First-principles data

wurtzite CdSe [P63mc], interstitial F by r²SCAN+rVV10 with HSE06 band edges (remark: a lower state may be missing; spin-orbit coupling matters here, and is left out; a charge may not be stable) -> transition level above valence band (+1/-1) 0.10 eV, transition level below conduction band (+1/-1) 1.49 eV
2H-MoS2, germanium dopant on a molybdenum site by G₀W₀@r²SCAN + r²SCAN+rVV10 relaxation energies (remark: not converged with the cell's size; not checked against measurements) -> transition level above valence band (-1/-2) 0.86 eV
wurtzite GaN [P6_3mc], rhenium dopant on a gallium site, N↑ − N↓ equivalent to 0 μB at q = +4 and 1 μB at q = +3 by DFT (r2SCAN) (remark: an unsure charge correction; one charge would lose its carrier to a band; this method missed its lab check) -> transition level above valence band (+4/+3) -0.20 eV, transition level below conduction band (+4/+3) 2.56 eV
ordered GeSe0.75S0.25 [P-1], interstitial boron atom, chemically ordered alloy by DD-RSH-CAM (remark: a lower state may be missing; this method missed its lab check) -> transition level above valence band (+3/+1) 0.36 eV, transition level below conduction band (+3/+1) 1.06 eV, transition level above valence band (+1/-2) 0.91 eV, transition level below conduction band (+1/-2) 0.51 eV, transition level above valence band (-2/-3) 1.05 eV, transition level below conduction band (-2/-3) 0.38 eV
2H-MoSe2 [P6_3/mmc], yttrium dopant on a molybdenum site by r²SCAN+rVV10 with HSE06 band edges (remark: a charge may not be stable; less sure for a partly filled d or f shell; this method missed its lab check) -> transition level above valence band (-2/-3) 1.27 eV, transition level below conduction band (-2/-3) 0.13 eV
monoclinic ZrO2, native zirconium interstitial, charge-state-specific ground-state geometry by hybrid DFT (HSE06) (remark: a doubtful state; not checked against measurements) -> transition level above valence band (+4/+3) 2.94 eV, pressure coefficient of the transition level's height above the valence band (+4/+3) -15 meV/GPa, pressure coefficient of the transition level's depth below the conduction band (+4/+3) 11 meV/GPa
isolated Pd adatom on an unsupported hBN monolayer by dielectric-dependent range-separated hybrid r²SCAN (remark: such values missed their lab check) -> transition level above valence band (+1/0) 1.57 eV, transition level relative to the vacuum level (+1/0) -6.28 eV, transition level above valence band (0/-1) 6.46 eV, transition level relative to the vacuum level (0/-1) -1.38 eV
zinc-blende GaP [F-43m], O on P's site by DD-RSH-CAM (remark: this method missed its lab check) -> transition level above valence band (+1/0) 1.42 eV, transition level below conduction band (+1/0) 0.89 eV, transition level above valence band (0/-1) 1.66 eV, transition level below conduction band (0/-1) 0.65 eV; vs measured: GaP (F-43m): defect level above the valence band 1.452 eV (for O, deep donor, 0/+ transition, O on P site), defect level below the conduction band 0.89 eV (for O, deep donor, P site)
m-HfO2, zirconium dopant on a hafnium site by G₀W₀@r²SCAN + r²SCAN relaxation energies (remark: less sure for a partly filled d or f shell; the host's gap may be too narrow; not converged with the cell's size; not checked against measurements) -> transition level above valence band (0/-1) 5.90 eV
diamond cubic Si, complex of an interstitial oxygen atom and an interstitial nitrogen atom, charge-state-specific ground-state geometry by DD-r²SCAN -> transition level above valence band (+1/-1) 0.99 eV, pressure coefficient of the transition level's height above the valence band (+1/-1) -4 meV/GPa, pressure coefficient of the transition level's depth below the conduction band (+1/-1) -13 meV/GPa
interstitial Ti inside the layer in free-standing monolayer 2H-MoTe2 by r²SCAN+rVV10+SOC (remark: such values missed their lab check) -> transition level above valence band (0/-1) 1.07 eV, transition level below conduction band (0/-1) -0.03 eV, transition level relative to the vacuum level (0/-1) -3.88 eV, transition level above valence band (-1/-2) 1.51 eV, transition level below conduction band (-1/-2) -0.47 eV, transition level relative to the vacuum level (-1/-2) -3.44 eV
ordered Hf0.5Zr0.5O2 [Pc], cobalt dopant on a hafnium site, ordered phase of the alloy, minimum-energy defect configuration at each q by DD-r²SCAN (remark: not checked against measurements) -> transition level above valence band (-2/-3) 6.05 eV, pressure coefficient of the transition level's height above the valence band (-2/-3) 23 meV/GPa, pressure coefficient of the transition level's depth below the conduction band (-2/-3) -9 meV/GPa
alpha-Ga2O3, interstitial tungsten atom by DD-RSH-CAM (remark: a lower state may be missing; spin-orbit coupling matters here, and is left out; less sure for a partly filled d or f shell; a charge may not be stable; the host's gap may be too wide; this method missed its lab check) -> transition level above valence band (+5/+4) 3.58 eV, transition level below conduction band (+5/+4) 2.32 eV, transition level above valence band (+4/+3) 3.71 eV, transition level below conduction band (+4/+3) 2.19 eV
α-Al2O3 [R-3c], Hf on Al's site by G₀W₀@r²SCAN + r²SCAN relaxation energies (remark: spin-orbit coupling matters here, and is left out; less sure for a partly filled d or f shell; a charge may not be stable; the host's gap may be too narrow; not converged with the cell's size; not checked against measurements) -> transition level above valence band (-1/-2) 8.79 eV
Na_W defect in a free-standing 2H-WSe2 monolayer by rev-vdW-DF2 (remark: such values missed their lab check) -> transition level above valence band (-1/-2) 1.73 eV, transition level below conduction band (-1/-2) -0.13 eV, transition level relative to the vacuum level (-1/-2) -3.58 eV
an adatom of H on free-standing monolayer GeS (puckered) by dielectric-dependent range-separated hybrid r²SCAN (remark: such values missed their lab check) -> transition level above valence band (+1/-1) 1.91 eV, transition level below conduction band (+1/-1) 1.55 eV, transition level relative to the vacuum level (+1/-1) -4.23 eV